Task: estimate the DD-PBE0 on HSE06 geometries result for a Ni interstitial in sapphire (aluminum oxide) (charge +2, spin 1, about S6 symmetry, nucleus: O with 4 Al at 1.90 to 2.08 Å and 1 Ni at 1.97 Å, 1.97 Å from the atom with the most spin, mean of 6 alike).
Answer: Fermi contact hyperfine coupling a_iso of ¹⁷O -20.8 MHz, ¹⁷O dipolar hyperfine coupling T (A∥ = a_iso + 2T) -6.38 MHz, CQ(¹⁷O) 2.11 MHz and N↑ − N↓ in the atom's Voronoi cell 0.055 electrons

Q: What does PBEsol on HSE06 geometries give for a Pt substitutional on Zr in m-zirconium dioxide (charge -3, spin 1/2, about C1 symmetry, nucleus: O with 4 Zr at 2.10 to 2.30 Å, 4.63 Å from the atom with the most spin) (remark: this charge is never the stable one)?
A: The Fermi contact hyperfine coupling a_iso of ¹⁷O is -5.06 MHz, the ¹⁷O dipolar hyperfine coupling T (A∥ = a_iso + 2T) is -1.52 MHz, the CQ(¹⁷O) is -0.72 MHz and the N↑ − N↓ in the atom's Voronoi cell is 0.012 electrons.

Q: What does DD-PBE0 on HSE06 geometries give for a Na–Ga defect pair (Na_{i}–Ga_{Si}) in α-quartz silica (charge +1, spin 1/2, about C1 symmetry, nucleus: O with 2 Si at 1.60 to 1.63 Å, 2.54 Å from the atom with the most spin) (remark: HSE06, which gave the structure, may spread the hole too far)?
A: The Fermi contact hyperfine coupling a_iso of ¹⁷O is -13.4 MHz, the ¹⁷O dipolar hyperfine coupling T (A∥ = a_iso + 2T) is -8.31 MHz, the CQ(¹⁷O) is -5.31 MHz and the N↑ − N↓ in the atom's Voronoi cell is 0.042 electrons.

Task: estimate the DD-PBE0 on HSE06 geometries result for a F–Al defect pair (F_{O}–Al_{Hf}) in ferroelectric orthorhombic hafnia (charge +1, spin 1/2, on the O site with 3 Hf at a mean 2.10 Å, about C1 symmetry, nucleus: O with 1 Al at 1.98 Å, 2 Hf at 2.08 to 2.25 Å and 1 O at 2.26 Å, 2.26 Å from the atom with the most spin) (remark: a lower, rearranged state exists; the electron may be partly the host's own).
Answer: Fermi contact hyperfine coupling a_iso of ¹⁷O -53.1 MHz, ¹⁷O dipolar hyperfine coupling T (A∥ = a_iso + 2T) -48.0 MHz, CQ(¹⁷O) -3.74 MHz and N↑ − N↓ in the atom's Voronoi cell 0.292 electrons

Task: estimate the r²SCAN on HSE06 geometries result for a H–Hf defect pair (H_{i}–Hf_{Ge}) in alpha-quartz germania (space group P3121) (charge 0, spin 1/2, about C1 symmetry, nucleus: O with 1 Ge at 1.72 Å and 1 Hf at 1.93 Å, 3.38 Å from the atom with the most spin) (remark: this charge is never the stable one; in a test radical the isotropic part was over 25% off the all-electron value).
Answer: Fermi contact hyperfine coupling a_iso of ¹⁷O -22.9 MHz and ¹⁷O dipolar hyperfine coupling T (A∥ = a_iso + 2T) -1.30 MHz

Q: What does PBEsol on HSE06 geometries give for a Sc–La defect pair (Sc_{Hf}–La_{Zr}) in HZO (space group Pc) (polar orthorhombic phase, Hf and Zr in alternate (001) planes, charge -1, spin 1/2, about C1 symmetry, nucleus: O with 1 O at 2.09 Å, 1 Sc at 2.09 Å, 1 Zr at 2.09 Å and 1 La at 2.31 Å, with the most spin) (remark: this charge is never the stable one)?
A: The Fermi contact hyperfine coupling a_iso of ¹⁷O is -40.5 MHz, the ¹⁷O dipolar hyperfine coupling T (A∥ = a_iso + 2T) is -72.2 MHz, the CQ(¹⁷O) is -7.15 MHz and the N↑ − N↓ in the atom's Voronoi cell is 0.456 electrons.

Q: What does hybrid DFT (HSE06) give for a Ni substitutional on Hf in hafnon (hafnium silicate) (charge -1, spin 3/2, about Cs symmetry, nucleus: O with 1 Si at 1.62 Å, 1 Ni at 2.13 Å and 1 Hf at 2.21 Å, 2.13 Å from the atom with the most spin)?
A: The Fermi contact hyperfine coupling a_iso of ¹⁷O is -18.1 MHz, the ¹⁷O dipolar hyperfine coupling T (A∥ = a_iso + 2T) is -3.66 MHz, the CQ(¹⁷O) is 3.74 MHz, the quadrupolar asymmetry parameter ηQ is 0.80, the N↑ − N↓ in the atom's Voronoi cell is 0.053 electrons and the s-projected spin magnetization within the atom's PAW sphere is 0.007 electrons.

Task: estimate the hybrid DFT (HSE06) result for Al on La's site next to Ge on La's site in hexagonal La2O3 (space group P-3m1) (charge 0, spin 1/2, about C1 symmetry, nucleus: O with 5 La at 2.46 to 2.87 Å, 2.96 Å from the atom with the most spin) (remark: this charge is never the stable one).
Answer: Fermi contact hyperfine coupling a_iso of ¹⁷O -18.7 MHz, ¹⁷O dipolar hyperfine coupling T (A∥ = a_iso + 2T) -7.47 MHz, CQ(¹⁷O) 0.89 MHz, quadrupolar asymmetry parameter ηQ 0.39, N↑ − N↓ in the atom's Voronoi cell 0.053 electrons and s-projected spin magnetization within the atom's PAW sphere 0.003 electrons

Q: What does hybrid DFT (HSE06) give for a vanadium substitutional on Ti in rutile titanium dioxide (charge 0, spin 1/2, about C2v symmetry, nucleus: O with 2 Ti at 1.90 to 1.98 Å and 1 V at 1.96 Å, 1.96 Å from the atom with the most spin, mean of 4 alike) (remark: its structure isn't quite that of the measured centre)?
A: The Fermi contact hyperfine coupling a_iso of ¹⁷O is 3.66 MHz, the ¹⁷O dipolar hyperfine coupling T (A∥ = a_iso + 2T) is -3.84 MHz, the CQ(¹⁷O) is -1.95 MHz, the quadrupolar asymmetry parameter ηQ is 0.81, the N↑ − N↓ in the atom's Voronoi cell is 0.012 electrons and the s-projected spin magnetization within the atom's PAW sphere is -0.001 electrons.

Q: What does PBEsol on HSE06 geometries give for a Zr–Si defect pair (Zr_{Y}–Si_{Y}) in C-type yttria (charge +1, spin 1/2, on the Y site with 6 O at a mean 2.28 Å and the Y site with 6 O at a mean 2.28 Å, about C1 symmetry, nucleus: O with 4 Y at 2.24 to 2.31 Å, 4.25 Å from the atom with the most spin) (remark: this charge is never the stable one)?
A: The Fermi contact hyperfine coupling a_iso of ¹⁷O is -11.2 MHz, the ¹⁷O dipolar hyperfine coupling T (A∥ = a_iso + 2T) is -2.10 MHz, the CQ(¹⁷O) is -0.94 MHz and the N↑ − N↓ in the atom's Voronoi cell is 0.043 electrons.

Task: estimate the PBEsol on HSE06 geometries result for a Zn–Mg defect pair (Zn_{Ga}–Mg_{Ga}) in beta-gallium(III) oxide (charge 0, spin 1, on the Ga site with 4 O at a mean 1.84 Å and the Ga site with 6 O at a mean 2.00 Å, about C1 symmetry, nucleus: O with 2 Ga at 1.90 to 2.06 Å and 1 Zn at 2.01 Å, 3.15 Å from the atom with the most spin) (remark: the ground state is unsure).
Answer: Fermi contact hyperfine coupling a_iso of ¹⁷O -16.7 MHz, ¹⁷O dipolar hyperfine coupling T (A∥ = a_iso + 2T) -41.1 MHz, CQ(¹⁷O) -5.27 MHz and N↑ − N↓ in the atom's Voronoi cell 0.534 electrons

Q: What does DD-PBE0 on HSE06 geometries give for Na on Zn's site next to a vacancy of O in wurtzite ZnO (space group P63mc) (charge 0, spin 1/2, about Cs symmetry, nucleus: O with 4 Zn at 1.94 to 1.99 Å, 1.94 Å from the atom with the most spin, mean of 2 alike) (remark: this charge is never the stable one)?
A: The Fermi contact hyperfine coupling a_iso of ¹⁷O is -21.6 MHz, the ¹⁷O dipolar hyperfine coupling T (A∥ = a_iso + 2T) is -4.16 MHz, the CQ(¹⁷O) is -0.83 MHz and the N↑ − N↓ in the atom's Voronoi cell is 0.027 electrons.

Task: estimate the DD-PBE0 on HSE06 geometries result for a vacancy–N defect pair (V_{In}–N_{O}) in IGZO (space group P2/m) (Ga and Zn ordered in rows, charge +1, spin 1/2, on the In site with 6 O at a mean 2.19 Å and the O site with 1 Ga and 3 In at a mean 2.15 Å, about C1 symmetry, nucleus: O with 1 N at 1.38 Å, 1 Ga at 2.11 Å and 2 In at 2.42 to 2.44 Å, 1.38 Å from the atom with the most spin).
Answer: Fermi contact hyperfine coupling a_iso of ¹⁷O -11.7 MHz, ¹⁷O dipolar hyperfine coupling T (A∥ = a_iso + 2T) -19.5 MHz, CQ(¹⁷O) -10.8 MHz and N↑ − N↓ in the atom's Voronoi cell 0.103 electrons

Task: estimate the hybrid DFT (HSE06) result for a Zn substitutional on Sn in tetragonal rutile tin dioxide (charge 0, spin 1, about C2v symmetry, nucleus: O with 2 Sn at 2.03 Å and 1 Zn at 2.08 Å, 2.92 Å from the atom with the most spin, mean of 2 alike) (remark: a lower, rearranged state exists).
Answer: Fermi contact hyperfine coupling a_iso of ¹⁷O -2.31 MHz, ¹⁷O dipolar hyperfine coupling T (A∥ = a_iso + 2T) -1.93 MHz, CQ(¹⁷O) 6.13 MHz, quadrupolar asymmetry parameter ηQ 0.36, N↑ − N↓ in the atom's Voronoi cell 0.028 electrons and s-projected spin magnetization within the atom's PAW sphere 0.001 electrons

Task: estimate the r²SCAN on HSE06 geometries result for C on O's site next to Sn on In's site in bixbyite In2O3 (space group Ia-3) (charge 0, spin 1/2, on the In site with 6 O at a mean 2.18 Å, about C1 symmetry, nucleus: O with 4 In at 2.12 to 2.32 Å, 2.98 Å from the atom with the most spin) (remark: in a test radical the isotropic part was over 25% off the all-electron value).
Answer: Fermi contact hyperfine coupling a_iso of ¹⁷O -20.3 MHz and ¹⁷O dipolar hyperfine coupling T (A∥ = a_iso + 2T) -8.60 MHz

Task: estimate the PBEsol on HSE06 geometries result for a Sc–O defect pair (Sc_{Al}–O_{N}) in aluminum nitride (charge 0, spin 1/2, about C1 symmetry, nucleus: O with 3 Al at 1.84 to 1.96 Å and 1 Sc at 2.14 Å, part of the defect, 2.14 Å from the atom with the most spin).
Answer: Fermi contact hyperfine coupling a_iso of ¹⁷O -70.0 MHz, ¹⁷O dipolar hyperfine coupling T (A∥ = a_iso + 2T) -6.43 MHz, CQ(¹⁷O) 1.97 MHz and N↑ − N↓ in the atom's Voronoi cell 0.067 electrons